Computed values

compound & system & theory & remark & result \\
\hline
free pair of neutral beryllium and nitrogen atoms & lowest-energy state found, with respect to the isolated atoms & scalar-relativistic MP2 & not checked against measurements & interaction energy at a separation of 0.05 Å 5947.0 eV; interaction energy at a separation of 0.07 Å 3829.7 eV; interaction energy at a separation of 0.1 Å 2328.9 eV; interaction energy at a separation of 0.125 Å 1667.2 eV; interaction energy at a separation of 0.15 Å 1243.5 eV; interaction energy at a separation of 0.2 Å 742.5 eV \\
thermal ALD of Rh on Rh(111) from Rh(EtCp)(cod), then chd & doses: 10 Pa for 2 s then 100 Pa for 10 s, with 5 s purges, chd: 1,3-cyclohexadiene, cod: 1,5-cyclooctadiene & a mean-field microkinetic model on RPBE//rev-vdW-DF2 (worse than guessing on published processes) & this model missed its lab check; the model has no sink for the precursor's carbon, so any that stays limits growth; no growth of Rh; that may be false, as this functional puts deposition too far uphill & net Rh deposition per ALD cycle at 100 °C 0.00 atoms/nm²; net Rh deposition per ALD cycle at 200 °C 0.00 atoms/nm²; net Rh deposition per ALD cycle at 300 °C 0.00 atoms/nm²; net Rh deposition per ALD cycle at 400 °C 0.00 atoms/nm² \\
Pca2_1 Hf0.5Zr0.5O2 (011) slab in vacuum (8 cation layers) & polar axis along c, alternating Hf and Zr planes, 3 HCl adsorbed per 37 Å² surface cell on each side & LDA on r2SCAN+rVV10 geometries & not checked against measurements; includes the effect of the field from its faces' net charge; it may have no barrier to the lower form; rough, as the bare film leaves this phase; only metastable & total-energy change on adsorption per HCl added to the pristine slab (negative if stabilizing) -1.392 eV \\
free-standing (111) slab of nonpolar orthorhombic (Pbcn) HfO2 with 5 cation layers & Miller indices referred to a 4.9 × 5.7 × 5.2 Å cell, 4 H2O adsorbed per 48 Å² surface cell on each side & r2SCAN+rVV10 & not checked against measurements; some molecules are loosely bound and turn easily; sensitive to the arrangement of H & d_1,2 (cation layers numbered from the higher-E_vac surface) 3.025 Å; d_2,3 (cation layers numbered from the higher-E_vac surface) 3.029 Å; d_3,4 (cation layers numbered from the higher-E_vac surface) 3.025 Å; d_4,5 (cation layers numbered from the higher-E_vac surface) 3.030 Å \\